Calculations on HfTeHF in Pmmm with revTPSS yield a calculated VBM–CBM gap of 0.00 eV.
With r2SCAN, we obtain for O incorporated on the N sublattice (O_N) in HfZrN2 in P-6m2 (biaxial ε∥ = -1.2% on (0001), 12.5% O) a DOS within ~0.4 eV of EF of 0.272 states/eV per atom.
With r2SCAN, we obtain for a L12 LiAl3(311) slab (12.1-Å-thick slab) a surface energy σ of 1.02 J/m2.
With r2SCAN, we obtain for a neutral As-on-Pd antisite defect (As_Pd) in SrPd2As2 in I4/mmm (supercell of 25 atoms) a DOS within ~0.4 eV of EF of 0.384 states/eV per atom.
With LDA, we obtain for a CdHgSSe(11-20) slab in R3m (8.6-Å-thick slab) an ionization energy of 5.90 eV.
With PBE, we obtain for SrSn3 in Pm-3m (remark: doubtful) a DOS within ~0.4 eV of EF of 0.487 states/eV per atom.
Calculations on an yttrium niobate(100) slab in P21 (15.3-Å-thick slab) with PBEsol yield an ionization energy of 6.84 eV.
With PBEsol, we obtain for the (010) surface of Si2GeN4 in P21/m (4.4 Å film) a calculated VBM–CBM gap of 0.69 eV.
With PBEsol, we obtain for AlGa3N4 in P3m1 an average volume per atom of 11.1 Å³/atom.
Calculations on a neutral Ge vacancy in SnGe in Pmma (32-atom cell, Ge-rich) with r2SCAN yield a defect formation energy of 1.88 eV.
Calculations on Y2InAlO6 in R3 with PBE yield a ΔEf of -2.83 eV/atom.
Calculations on Li2TaNbO6 in R-3 with PBE yield a K0 of 143 GPa.
Calculations on a 2D slab of SnGeSe4 with HSE06 yield a CBM depth below vacuum of 5.44 eV.
With revPBE, we obtain for a thin film exposing the (111) face of copper (around 10 Å in thickness) a DOS within ~0.2 eV of EF of 0.326 states/eV per atom.
Calculations on ScInN2 in P4/mmm with r2SCAN yield a G_VRH of 126.5 GPa, an isotropic Young's modulus in the Voigt–Reuss–Hill (VRH) scheme of 313.1 GPa, a formation energy referenced to the Fm-3m phases of ScN and InN of 62.60 meV/atom, a νH of 0.237, an isotropic aggregate VP of 7.531 km/s and an isotropic aggregate VS of 4.422 km/s.
With GFN1-xTB (tight binding), we obtain for zinc-blende GeC in F-43m an average volume per atom of 12.4 Å³/atom.